Simulation summary

## Zr₂CdAl (space group P4/mmm, tetragonal), cell parameters taken from Zr₂ZnAl
DFT (LDA) results
theoretical energy gap: 0.00 eV

## Ag2SbInTe4 (space group C2)
r2SCAN0 results
theoretical energy gap: 1.64 eV

## Cd₂Ga₃AlIn₂ (space group C2/m, monoclinic)
DFT-HSE06 results
theoretical energy gap: 0.00 eV

## cinnabar HgTe
HSE03 results
theoretical energy gap: 1.17 eV
measured: HgTe (phase not stated): band gap 0.0 eV (zero-gap material)

## Mg₂In₃MnS₈ (space group R3̄m, rhombohedral), under 1.5 GPa pressure
DFT-HSE06 results
theoretical energy gap: 0.00 eV

## PbZn₃Se₂Te₂ (space group Pmm2, orthorhombic), cell parameters taken from CdZn₃Se₂Te₂
DFT-HSE06 results
theoretical energy gap: 1.36 eV

## V₂Cu (space group Fmmm, orthorhombic), biaxial ε_∥ = +0.8%, (001) plane
PBEsol+DMFT results
theoretical energy gap: 0.00 eV

## BaGa₂Se₄ (space group Cccm, orthorhombic), (010) plane strained biaxially by +2.25%, remaining dimensions unchanged
DFT-HSE06 results
theoretical energy gap: 2.86 eV